Simulation summary

[optB88-vdW] ordered Mg0.5Cd0.5Se [R3m] (remark: doubtful: it includes the strain energy of another functional's geometry): ΔE_f = -0.97 eV per atom
[HSE06] zircon-type lutetium orthovanadate [I41/amd]: ΔE_f = -3.11 eV per atom
[optB86b-vdW] CaYNi2As2 [P-3m1] (remark: doubtful: it includes the strain energy of another functional's geometry): ΔE_f = -0.99 eV per atom
[AM05] MgSn5 [Cmmm]: ΔE_f = -0.05 eV per atom